According to HSE06-D3(BJ)//r2SCAN+rVV10 with a ωB97M-V cluster correction, the etch step (*O)SiF3 + HF(g) + HF(g) → *OH + HF(g) + SiF4(g) (HF breaking the last Si-O back bond, with a second HF as the proton's relay; once the site has reacted with 2 HF) on a-SiO2 slab carrying 1.4 free OH per nm² of surface (at the Si atom initially coordinated to three F at 1.56, 1.57 and 1.58 Å and one O at 1.59 Å, breaking the 1.59 Å bond, 1.45 nm² supercell) (remark: not checked against measurements; one patch of a glass that a learned potential made; one site of one small amorphous model; the surface is metastable, as it has a lower form) has a co-adsorption energy of the two reactant molecules (negative if bound) of -1.11 eV, a reaction energy ΔEr (free reactants → free products) of 0.10 eV, an energy change on forming the adsorbed products from the separated reactants of -0.79 eV and a ΔE_des for removal of both gas-phase products of 0.89 eV.